DFT results

Calculations on Sr3Mg3Te2O12 [No. 230] with r2SCAN+rVV10 yield a bulk modulus of 116 GPa.

Calculations on Mg12GeAs3N4 [No. 229] with DFT (r2SCAN) yield a shear modulus of 63 GPa and a Young's modulus of 155 GPa.

Calculations on K2Ga7Te (potassium gallium telluride) [No. 166] with r2SCAN+rVV10 yield a volume of 28 Å³/atom.

With DFT (LDA), we obtain for the Au-Al compound AuAl [No. 62] a bulk modulus of 124 GPa.

With DFT (r2SCAN), we obtain for Na2Th8(CN2)5N8 [No. 139] a formation energy of -1.2 eV/atom.

Calculations on RbHf7N8 [R-3m] with DFT (r2SCAN) yield a bulk modulus of 205 GPa.

With r2SCAN+rVV10, we obtain for the (100) face of Mg2SnSiP4 [No. 82] a surface energy of 1.2 J/m2.

Calculations on Ag7RhP8N16 [No. 3] with r2SCANh yield a calculated band gap with spin-orbit coupling of 2.39 eV, a density of 6.31 g/cm³ and an energy above competing phases of 164 meV/atom.

Calculations on TaSi4N7 [No. 216] with DFT (r2SCAN) yield a density of 4.78 g/cm³, an energy above competing phases of 191 meV/atom and a cohesive energy of 6.10 eV/atom.

Calculations on Ca4YSbTe4 [No. 87] with r2SCAN+rVV10 yield a volume of 32 Å³/atom.

With DFT (r2SCAN), we obtain for RbSc3Hf2N6 (rubidium scandium hafnium nitride) [No. 194] a density of 7.11 g/cm³, an energy above competing phases of 2 meV/atom and a cohesive energy of 6.39 eV/atom.

Calculations on Co28Ni [I-43m] with DFT (r2SCAN) yield a volume of 11 Å³/atom.

Calculations on TiRh3Al2 [P-3m1] with DFT (r2SCAN) yield a mean energy of a set of vacancies of 0.70 eV.

With DFT (r2SCAN), we obtain for orthorhombic SrSnO3 [Pnma] a density of 6.37 g/cm³, an energy above competing phases of -39 meV/atom and a cohesive energy of 5.20 eV/atom. When it is measured, the density is 6.56 g/cm³ (orthorhombic, powder, X-ray density).

With DFT (r2SCAN), we obtain for Li2Sc2Hf5N8 (lithium scandium hafnium nitride) [No. 164] a formation energy of -1.8 eV/atom.

Calculations on ThMgSbN [No. 186] with DFT (r2SCAN) yield a net magnetic moment of 0.0 μB/atom.